crystal  symmetry  system  method  remark  work function [eV]
hexagonal Au<sub>3</sub>Ag (11-20)  P-6m2, #187  film thickness 8.6 Å  PBEsol  -  4.9
tetragonal Zr<sub>5</sub>AlPb<sub>2</sub> (101)  I4/mcm, #140  film thickness 4.9 Å  PBEsol  -  3.8
B2 LaTl (110)  -  film thickness 13.9 Å  r2SCAN  -  3.1
InSbSe<sub>3</sub>  -  lead dopant on an indium site in a sheet, substituted fraction x = 1/4  LDA  doubtful  5.5
triclinic silver(II) triflate  P-1, #2  2D form, layer count 1  r2SCAN+rVV10  -  7.0
Ta2Fe3Co  -  (10-10) film, about 12 Å thick (on the ordered crystal's own axes), with Mn for the outermost Fe  HSE06  doubtful  4.2
rhombohedral YPt<sub>2</sub>Al (11-20)  R-3m, #166  film thickness 4.3 Å  MS-PBEl  -  4.2
tetragonal Ti<sub>2</sub>Pd<sub>2</sub>In (100)  P4/mbm, #127  film thickness 11.0 Å  SOGGA  -  3.9
Hf2PSe2  R-3m  sheet, 1 layer  HSE06+D3(BJ)  doubtful  5.2
Sc2ZrN2  R-3m  (11-20) surface, 6.4 Å film  HSE06  -  2.9
tetragonal TiTa<sub>4</sub>Nb<sub>5</sub> (101)  P4/mmm, #123  film thickness 9.6 Å  r2SCAN+SOC  -  3.7
monoclinic LaRuSi<sub>2</sub> (010)  P2<sub>1</sub>/m, #11  film thickness 4.1 Å  r2SCAN  -  3.4
hexagonal ScIrSn (10-10)  P-62m, #189  film thickness 6.5 Å  HSE06  -  4.0
tetragonal RuAl<sub>2</sub> (001)  I4/mmm, #139  film thickness 16.8 Å  LDA  -  3.2
hexagonal CoSn (10-10)  P6<sub>3</sub>/mmc, #194  film thickness 10.0 Å  r2SCAN  -  4.3
Ta4NiP  P4/mcc  (101) surface, 3.8 Å film  r2SCAN+rVV10  -  4.1